Co3GaC in Pm-3m | BLYP | calculated bandgap energy: 0.00 eV
Au₆Ge₅ in C2/m | hybrid DFT (HSE06) | calculated bandgap energy: 0.00 eV